First-principles data

crystal & space group & functional & remark & highest zone-center phonon frequency [cm-1] \\
\hline
HgZn2S3 & R3m & DFT (PBEsol) & without LO-TO splitting & 336 \\